HSE06 gives P on O's site in α-Al2O3 (space group R-3c) (charge 0, spin 1/2, about C2 symmetry, nucleus: Al with 5 O at 1.78 to 2.12 Å and 1 P at 2.12 Å, 2.12 Å from the atom with the most spin, mean of 2 alike) (remark: the isotropic part lacks core polarization) a smallest-magnitude principal component of A(²⁷Al) of -20.6 MHz, a principal ²⁷Al hyperfine coupling of second-largest magnitude of -23.2 MHz and a largest-magnitude principal component of A(²⁷Al) of -24.2 MHz.